C15 HfW2 (Fd-3m) by DFT (r2SCAN) => density of states within about 0.2 eV of the Fermi energy 0.397 states/eV per atom
NbV₃O₈ (P2/m, #10) by MACE-MPA-0 (machine-learned potential) (remark: without LO-TO splitting) => top zone-centre optical mode 646 1/cm